the Boltzmann equation for a metal (r2SCAN, scaled by Ziman's formula, with PBEsol's spin-orbit correction) gives Pd2AgAu2 in Cmmm (spin-orbit: if heavy) a phonon-limited resistivity at 77 K from the Ziman formula (r2SCAN, including any spin-orbit correction) of 0.80 micro-ohm cm. the Boltzmann equation for a metal (r2SCAN, scaled by Ziman's formula, with PBEsol's spin-orbit correction) predicts that Hf2InP in P63/mmc (spin-orbit: if heavy) has a phonon-limited resistivity at 77 K from the Ziman formula (r2SCAN, including any spin-orbit correction) of 6.13 micro-ohm cm.